Simulation summary

Crystal & System & Functional & Remark & Germanium 3d5/2 ionisation energy referred to the adsorbate-free surface's vacuum level after calibration against a single measured line [eV] & Binding energy offset of the germanium 3d5/2 photoemission peak from the substrate's own peak [eV] \\
\hline
Si$_{0.5}$Ge$_{0.5}$(100)-(2×1) with the dangling bond of every dimer atom saturated by one H & surface Ge atom (bonded to H and 2 Ge, and to Al of the adsorbate; 0.2 Å above the adsorbate-free surface's top heavy atom) beside reacted AlMe2(OiPr) (inserted into a surface Ge-Si bond), coverage 0.82 × 10¹⁴ cm⁻² & HSE06 ΔSCF on r2SCAN+rVV10 geometries & its lab check passed, but had no case like this; one random arrangement of the alloy; a 3p hole stands in for the 3d one; other products may be lower & 33.42 & -0.27 \\